[DFT-PBE] W2Mo [Fmmm], (0 1 0) face, 11.3 Å thick film: D(E) averaged from about 0.2 eV below to about 0.2 eV above E_F = 0.729 states/eV per atom